Formula & Symmetry & System & Method & Remark & Result \\
\hline
BeZnB & F-43m, #216 & - & PBEsol & - & resistivity at 300 K 6.2 μΩ cm \\
Mo4GaGe & P4/mmm, #123 & - & MACE-MPA-0 (machine-learned potential) & - & volume 15.3 Å³ per atom \\
Pb2BiNbO6 & C2/m & - & PBEsol & - & bulk modulus 124 GPa \\
Ba3Tl2O6 & I4/mmm & - & PBEsol & - & density of states within about 0.4 eV of the Fermi level 0.079 states/eV per atom \\
ZrSi & Fm-3m, #225 & - & LDA & - & density of states within about 0.2 eV of the Fermi level 0.245 states/eV per atom; mean Fermi velocity 4.581 10⁵ m/s \\
Sr4AgAu3Bi4 & Cm, #8 & - & PBEsol & - & energy of formation -0.71 eV per atom \\
Nb4V3WAl4 & P2/m, #10 & - & PBEsol & - & energy of formation -0.17 eV per atom \\
MgY2Al & Fm-3m, #225 & - & r2SCAN & without LO-TO splitting & top optical phonon 241 cm⁻¹ \\
LuCd2 & P6/mmm, #191 & - & r2SCAN & - & density of states within about 0.2 eV of the Fermi level 0.573 states/eV per atom; mean Fermi velocity 6.798 10⁵ m/s; Drude plasma energy (mean over directions) 6.099 eV; Drude plasma energy (in the basal plane) 5.456 eV; Drude plasma energy (along c) 7.217 eV; resistivity times mean free path, ρλ (mean over directions) 10.39 10⁻¹⁶ Ω m² \\
HfScCoNi & Amm2 & - & HSE06 & - & density of states within about 0.2 eV of the Fermi level 0.455 states/eV per atom; mean Fermi velocity 4.161 10⁵ m/s; shear modulus (Hill average) 47.19 GPa; Young's modulus (Hill average) 126.8 GPa; Poisson's ratio (Hill average) 0.343; longitudinal speed of sound in a polycrystal 4.692 km/s \\
W4VN5 & P-6m2, #187 & - & PBEsol & - & density 14.60 g/cm³; mean distance to the nearest neighbour 2.141 Å; lattice constant a 2.824 Å; lattice constant c 14.10 Å; mean distance from the V site to its 6 nearest neighbours 2.093 Å \\
BaSrMg4As4 & C2/m & - & PBEsol & doubtful & mean electron mass 0.36 electron masses \\
NbZr2TiN4 & Pmm2 & - & r2SCAN & - & resistivity at 300 K 32.7 μΩ cm \\
K2BaPtO4 & I-4m2 & - & PBEsol & - & density of states within about 0.2 eV of the Fermi level 1.372 states/eV per atom; shear modulus (Hill average) 27.24 GPa; Young's modulus (Hill average) 71.03 GPa; elastic constant C11 136.9 GPa; elastic constant C12 67.54 GPa; elastic constant C13 25.64 GPa \\
ordered SnPbSTe0.5Se0.5 & Pm, #6 & uniaxial [100] strain of +2.4% & r2SCAN+rVV10 & - & volume 28.8 Å³ per atom \\
Ag4SiGeSe5S & Cm & - & r2SCAN & - & energy of formation -0.26 eV per atom \\